Calculated properties

According to ωB97M-V//ωB97X-D3(BJ), gaseous WF4(AsH3) (name: (arsine)tetrafluorotungsten) (remark: not checked against measurements) has an EA_ad (anion is a loosely bound fragment complex) of 1.94 eV.
At the HSE06 (relaxed in HSE06) + transition-state theory with r2SCAN prefactors level, interstitial H in amorphous In-Ga-Zn oxide (In:Ga:Zn = 3:2:1) (174-atom sample no. 1) (remark: a learned potential made the glass; the activation energy is too high, to judge by measurements) shows a log10(D [cm²/s]) (q = +1, T = 100 °C) of -18.0, a log10(D [cm²/s]) (q = +1, T = 200 °C) of -14.5, a log10(D [cm²/s]) (q = +1, T = 300 °C) of -12.1 and a log10(D [cm²/s]) (q = +1, T = 400 °C) of -10.5.